{"compound": "rhombohedral KNa2Au3As2", "space_group": "R-3m", "system": "Pb_Na, on 1 of 8 sublattice sites", "method": "PBEsol", "substitution energy [eV]": 1.39}
{"compound": "monoclinic In2GaSe3", "space_group": "C2/m", "system": "Hg_In (next to 1 In and 3 Se), on 1 of 12 sublattice sites", "method": "PBEsol+D3(BJ)", "remark": "doubtful: it includes the strain energy of another functional's geometry", "substitution energy [eV]": 1.21}
{"compound": "tetragonal ZrCo2BSi", "space_group": "I4mm", "system": "Al_B, on 1 of 5 sublattice sites", "method": "PBEsol", "substitution energy [eV]": 1.27}
{"compound": "monoclinic In2Ga2Al3As7", "space_group": "Cm", "system": "Cd_Al (site 3 of 3), on 1 of 9 sublattice sites", "method": "LDA", "remark": "doubtful: it includes the strain energy of another functional's geometry", "substitution energy [eV]": 1.33}
{"compound": "rhombohedral Sc2Cu3Ga", "space_group": "R-3m", "system": "Li_Ga, on 1 of 4 sublattice sites", "method": "PBEsol", "substitution energy [eV]": 1.51}
{"compound": "Ti5Sn3", "space_group": "P63/mcm", "system": "Bi substituting for Ti (8-fold site), 1 in 20", "method": "PET-MAD-S 1.6 (machine-learned potential)", "substitution energy [eV]": 3.28}
{"compound": "Cu2MnGeS4", "space_group": "I-42m", "system": "Hg substituting for Cu, 1 in 8", "method": "r2SCAN+rVV10", "remark": "doubtful: it includes the strain energy of another functional's geometry", "substitution energy [eV]": 1.67}
{"compound": "orthorhombic Sr2Au3Ga4Sb", "space_group": "C222", "system": "Zn_Ga (site 1 of 3), on 1 of 12 sublattice sites", "method": "MACE-MPA-0 (machine-learned potential)", "substitution energy [eV]": 0.23}
{"compound": "tetragonal Ti2ZnSn", "space_group": "P4/mmm", "system": "Sb_Sn, on 1 of 8 sublattice sites", "method": "SevenNet-0 (machine-learned potential)", "substitution energy [eV]": -0.16}
{"compound": "tetragonal Ca2Pt7GaSi3", "space_group": "I-4m2", "system": "Bi_Si (5-fold site), on 1 of 6 sublattice sites", "method": "optB88-vdW", "remark": "doubtful: it includes the strain energy of another functional's geometry", "substitution energy [eV]": 2.82}
{"compound": "hexagonal CaNi3Si2", "space_group": "P6/mmm", "system": "Sr_Ca, on 1 of 6 sublattice sites", "method": "HSE06", "remark": "doubtful: it includes the strain energy of another functional's geometry", "substitution energy [eV]": 0.52}
{"compound": "beta-MoGe2", "space_group": "I4/mmm", "system": "Sn_Ge, on 1 of 18 sublattice sites", "method": "PBEsol", "substitution energy [eV]": 0.82}